First-principles data

PBE+D3(BJ) gives WMoS3Se (P3m1) (-4.5% biaxial strain in the (0001) plane) a perpendicular strain ε⊥ along the (0001) normal of 1.647 %.

DFT (PBE) predicts that rhombohedral Li4CaCdGe2 (No. 166) (-1% biaxial strain in the (0001) plane) has a perpendicular strain ε⊥ along the (0001) normal of 0.924 %.

rev-vdW-DF2 gives trigonal WMoSeTe3 (No. 156) (-2% biaxial strain in the (0001) plane) a perpendicular strain ε⊥ along the (0001) normal of 1.002 %.

DFT (r2SCAN) predicts that rhombohedral Y2CdP2Br2 (No. 160) (+1.5% biaxial strain in the (0001) plane) has a perpendicular strain ε⊥ along the (0001) normal of -1.250 %.

PBE+D3(BJ) gives hexagonal WMoS4 (No. 187) (+2.4% biaxial strain in the (0001) plane) a perpendicular strain ε⊥ along the (0001) normal of -0.772 %.

DFT (PBEsol) gives ilmenite CdTiO3 (-1% biaxial strain in the (0001) plane) a perpendicular strain ε⊥ along the (0001) normal of 1.029 %.

rev-vdW-DF2 predicts that trigonal WTaSe3Te (No. 156) (-1.2% biaxial strain in the (0001) plane) has a perpendicular strain ε⊥ along the (0001) normal of 0.497 %.

DFT (PBE) gives trigonal YScGaN3 (No. 156) (-2% biaxial strain in the (0001) plane) a perpendicular strain ε⊥ along the (0001) normal of 0.975 %.

DFT (PBE) predicts that rhombohedral Mn2Ni4InSb (No. 166) (+0.5% biaxial strain in the (0001) plane) has a perpendicular strain ε⊥ along the (0001) normal of -0.342 %.

DFT (PBEsol) predicts that rhombohedral Zr4VC5 (No. 166) (-1.5% biaxial strain in the (0001) plane) has a perpendicular strain ε⊥ along the (0001) normal of 0.926 %.

DFT (PBE) gives rhombohedral BiFeO3 (+1.5% biaxial strain in the (0001) plane) a perpendicular strain ε⊥ along the (0001) normal of -0.973 %.

PBE+D3(BJ) predicts that trigonal Sn3SSe5 (No. 156) (-2% biaxial strain in the (0001) plane) has a perpendicular strain ε⊥ along the (0001) normal of 2.004 %.

DFT (LDA) gives rhombohedral Al2AsSb (No. 160) (+1.5% biaxial strain in the (0001) plane) a perpendicular strain ε⊥ along the (0001) normal of -0.812 %.

DFT (PBE) gives hexagonal MoP (No. 187) (+1% biaxial strain in the (0001) plane) a perpendicular strain ε⊥ along the (0001) normal of -0.602 %.

DFT (PBEsol) predicts that A-type Lu2O3 (P-3m1) (-0.75% biaxial strain in the (0001) plane) has a perpendicular strain ε⊥ along the (0001) normal of 0.840 %.

r²SCAN+D3(BJ) gives Hg3SO6 (P3121) (+1.2% biaxial strain in the (0001) plane) a perpendicular strain ε⊥ along the (0001) normal of -1.472 %.